Simulation summary

PtSeTe (space group P-3m1) | HSE06+D3(BJ) | lowest zone-center optical phonon frequency (negative if imaginary): 51.78 cm^-1
cubic perovskite BaOsO3, pressurized to 8 GPa | r²SCAN | lowest zone-center optical phonon frequency (negative if imaginary): 137.7 cm^-1
zirconium monosulfide (space group P-62m) | r²SCAN | lowest zone-center optical phonon frequency (negative if imaginary): 98.28 cm^-1
AgCd2InS4 (space group I-42m) | PET-MAD-S 1.6 (machine-learned potential) | lowest zone-center optical phonon frequency (negative if imaginary): 36.72 cm^-1 | mean κ_lat (T = 300 K): 1.363 W/(m K) | lattice thermal conductivity κ_⊥ (normal to c) at 300 K: 1.391 W/(m K) | lattice contribution to the c-axis thermal conductivity at 300 K: 1.308 W/(m K) | mean phonon thermal conductivity κ_ph at 300 K, excluding phonon-isotope scattering: 1.371 W/(m K)
IrSbP (space group P21/c), -3% biaxial strain in the (001) plane | PBEsol | lowest zone-center optical phonon frequency (negative if imaginary): 99.44 cm^-1
spinel MgTi2O4, uniaxial [001] strain of +2% | GFN1-xTB (tight binding) | lowest zone-center optical phonon frequency (negative if imaginary): 67.20 cm^-1
ScAlN2 (space group Pmc21), uniaxial [010] strain of -0.75% | PBEsol | lowest zone-center optical phonon frequency (negative if imaginary): 126.6 cm^-1 | mean κ_lat (T = 300 K): 39.93 W/(m K) | mean phonon thermal conductivity κ_ph at 300 K, excluding phonon-isotope scattering: 39.94 W/(m K)
Ca2RhPdGa (space group Imm2) | MACE-MPA-0 (machine-learned potential) | lowest zone-center optical phonon frequency (negative if imaginary): 88.05 cm^-1
MgZr2Rh (space group P4mm), uniaxial [110] strain of +1.5% | r²SCAN | lowest zone-center optical phonon frequency (negative if imaginary): 122.4 cm^-1
CaAg2In (space group P4/mmm) | GAM | lowest zone-center optical phonon frequency (negative if imaginary): 72.16 cm^-1
L12 TiCo3, biaxially strained by +1.5% in the (001) plane | MEAM (force field) | lowest zone-center optical phonon frequency (negative if imaginary): 166.7 cm^-1
SrBrI (space group C2/m) | r²SCAN+rVV10 | lowest zone-center optical phonon frequency (negative if imaginary): 24.66 cm^-1
AcF2I (space group P-3m1) | rVV10 | lowest zone-center optical phonon frequency (negative if imaginary): 34.76 cm^-1
AgYTe2 (space group R3m) | r²SCAN | lowest zone-center optical phonon frequency (negative if imaginary): 19.70 cm^-1
IGZO (space group R3m), uniaxial [11-20] strain of -1.5% | r²SCAN | lowest zone-center optical phonon frequency (negative if imaginary): 88.68 cm^-1 | direction-averaged optical dielectric constant: 4.071 | long-wavelength refractive index n_∞ averaged over polarisation directions: 2.018; vs observed: unstrained InGaZnO4 (phase not stated): electronic permittivity = 3.6
NiPt2Au9 (space group C2/m), +3% biaxial strain in the (001) plane | PBEsol | lowest zone-center optical phonon frequency (negative if imaginary): 50.41 cm^-1